Calculated properties

trigonal Cu1 Li14 Mn1 O9 (space group P3) (under biaxial strain of +2% in the (0001) plane) was studied in r2SCAN+rVV10 (remark: doubtful: the cells may be in different spin or electronic states, so their differences needn't come from the stated change), where its density of states within about 0.4 eV of the Fermi level equals 0.203 states/eV per atom, its spin polarisation near the Fermi level equals 17.17 % and its largest spin moment on one atom equals 3.750 μB.

Within DFT-PBEsol, ScMnF5 (space group C2/c) is found to have a largest spin moment on one atom of 4.230 μB.

Within DFT-PBEsol, B2 NiMn is found to have a formation energy of 0.03 eV/atom.

monoclinic Ca1 O4 Sr1 (space group C2) was studied in MACE-MPA-0 (machine-learned potential), where its formation energy equals -2.10 eV/atom.

Within WC, scrutinyite (PbO2) (+0.8% uniaxial strain parallel to [001]) is found to have a theoretical band gap of 0.00 eV. In the lab, unstrained PbO2 (β, P42/mnm) shows an optical gap of 1.7 eV.

Within DFT-r2SCAN, monoclinic Au2 Hf1 Ti1 (space group C2/m) (+3.6% uniaxial strain parallel to [100]) is found to have a lattice constant a of 9.702 Å, a lattice constant b of 6.156 Å, a lattice constant c of 6.900 Å, a density of 14.00 g/cm³, a mean distance to the nearest neighbour of 2.847 Å and a shortest distance from Hf to its first shell of neighbours of 2.862 Å.

RbPbRhF6 (space group F-43m) (at 6 GPa) was studied in DFT-PBEsol (remark: doubtful), where its hole mass (harmonic mean over directions) equals 4.495 m_e.

monoclinic Cu1 Pd1 S6 Sn2 (space group Cm) was studied in rev-vdW-DF2, where its formation energy equals -0.35 eV/atom.